Computed values

[EAM (force field)] orthorhombic Fe-Pt-Ni compound Fe2PtNi (Pmmm, #47) (remark: without LO-TO splitting): highest zone-center phonon = 280 cm-1
[MACE-MPA-0 (machine-learned potential)] monoclinic Nb-Co-Al compound Nb3Co8Al (C2/m, #12): elastic Debye temperature = 443.6 K
[revPBE+D3(BJ)] hexagonal Li-Bi compound Li3Bi (P63/mmc, #194), Sb on the Bi site, 1 out of 6 (remark: doubtful: it includes the strain energy of another functional's geometry): substitution energy = -0.41 eV
[DFT (PBE)] (11-20) wurtzite MgTe surface, film 9.2 angstroms in thickness: mean distance to the nearest neighbour = 2.760 Å, distance between the film's outermost nuclei = 7.308 Å, shortest distance between two atoms = 2.737 Å
[DFT-LDA] WMo2S6 (Cm), sheet, 1 layer: electron affinity = 4.37 eV
[DFT (PBEsol)] monoclinic TiHfPbCaO6 (Pm, #6): static dielectric constant = 63.8
[r2SCAN meta-GGA] monoclinic scandium aluminum nitride ScAlN2 (Cm, #8), Mg on the Sc site (site 3 of 3), 1 out of 6: substitution energy = 3.56 eV
[DFT-LDA] Pt-Ni compound Pt2Ni, (0001) slab, ~13 Å thick ({111} of the parent cubic lattice), outermost Pt replaced by Rh: density of states within about 0.2 eV of the Fermi level = 1.578 states/eV per atom, spin polarisation near the Fermi level = -26.14 %, largest spin moment on one atom = 0.893 μB
[WC] Cs2BrCl (Fm-3m): electron effective mass = 0.32 m_e
[SCAN] aluminum antimonide AlSb, (110) surface plane, film 8.8 angstroms in thickness: electron affinity = 4.09 eV [experimental value: electron affinity = 3.65 eV (single crystal, (110) face, photoelectric threshold minus gap)]
[r2SCAN meta-GGA] hexagonal Nb4C3Si (P63/mmc, #194), Hf on the Nb site (3-fold site), 12.5% Hf doping (remark: doubtful): density of states within about 0.4 eV of the Fermi level = 0.350 states/eV per atom
[DFT (PBEsol)] AlCu, (11-20) film, about 10 Å thick: lattice constant a = 4.039 Å, lattice constant b = 4.768 Å, mean distance to the nearest neighbour = 2.481 Å, height between the outermost atoms = 8.347 Å
[r2SCAN meta-GGA] (11-20) rhombohedral nickel cobalt oxide NiCoO2 surface (R-3m, #166), film 7.0 angstroms in thickness (remark: doubtful: it includes the strain energy of another functional's geometry): surface energy = 1.71 J/m2
[DFT-LDA] GaBAsSb (R3m), (11-20) surface, 7.6 Å film: ionization potential = 5.08 eV
[MACE-MPA-0+D3(BJ) (machine-learned potential)] HfZrN2Cl2 (R3m), sheet, 2 layers: cleavage energy = 0.33 J/m2
[PET-OMat-S (machine-learned potential)] (110) tetragonal potassium thallium iodide KTlI2 surface (P4/mmm, #123), film 9.2 angstroms in thickness: surface energy = 0.10 J/m2
[DFT (PBEsol)] (11-20) rhombohedral zirconium ruthenium nitride ZrRuN2 surface (R-3m, #166), film 8.2 angstroms in thickness: work function = 4.04 eV
[DFT (PBEsol)] MgCdIn4O8 (F-43m): static dielectric constant = 10.1
[DFT (PBEsol)] (100) orthorhombic Pd-Zn-Al compound Pd4ZnAl surface (Pmn21, #31), film 6.1 angstroms in thickness: mean distance to the nearest neighbour = 2.515 Å, distance between the film's outermost nuclei = 4.162 Å, shortest distance between two atoms = 2.484 Å
[DFT (PBEsol)] trigonal indium gallium aluminum nitride In3GaAl2N6 (P3m1, #156), Sc on the In site (site 3 of 3), 1 out of 9: substitution energy = -3.54 eV
[rigid-ion Morse (force field)] CoNiZr2O6 (R3): bulk modulus = 152 GPa
[DFT-LDA] trigonal magnesium cadmium zinc sulfide MgCdZn2S4 (P3m1, #156): calculated widest gap near the Fermi level = 1.292 eV, calculated gap between filled and empty levels = 1.292 eV
[DFT (PBEsol)] ilmenite NbLiO3, neutral interstitial H atom, pure-element reservoirs, 40-atom supercell: formation energy = 1.03 eV
[DFT (PBEsol)] Ta2Nb3WC6 (C2/m): formation energy = -0.53 eV/atom